CaCu$_{2}$Al$_{3}$ (Cmcm, no. 63) / r2SCAN meta-GGA / modulus of elasticity in shear 50.3 GPa / tensile modulus 124 GPa / Poisson's ratio (μ) 0.24 / density ρ 3.93 g cm⁻³ / bulk modulus (K) 75.5 GPa / universal anisotropy index A^U 0.74